Calculated properties

According to DFT (r2SCAN), NbTi₂Sb(110) (P4/mmm) (12.2 Å film) has a work function φ of 4.23 eV. At the hybrid DFT (HSE06) level, the (001) surface of TiV2Si6 (C222) (12.8 Å film) shows a work function φ of 4.25 eV.